Q: What does DD-PBE0 on HSE06 geometries give for Pt incorporated on the Mg sublattice in rock-salt MgO (charge +1, spin 1/2, about D4h symmetry, nucleus: Mg with 6 O at 2.07 to 2.18 Å, 4.24 Å from the atom with the most spin, mean of 4 alike) (remark: the isotropic part lacks core polarization)?
A: The isotropic part of the ²⁵Mg hyperfine tensor is -0.48 MHz and the ²⁵Mg axial hyperfine parameter b (A∥ = a + 2b) is -0.09 MHz.

Task: estimate the r²SCAN on HSE06 geometries result for a complex of Si on the C site and Mg incorporated on the Si sublattice in 4H-SiC (4H polytype, charge +1, spin 1/2, on the hexagonal site of Si and the quasi-cubic site of C, about Cs symmetry, nucleus: Mg with 6 C at 1.97 to 2.59 Å and 5 Si at 2.32 to 2.54 Å, part of the defect, 2.46 Å from the atom with the most spin) (remark: this charge is never the stable one; the isotropic part lacks core polarization).
Answer: isotropic part of the ²⁵Mg hyperfine tensor 0.49 MHz and ²⁵Mg axial hyperfine parameter b (A∥ = a + 2b) -0.27 MHz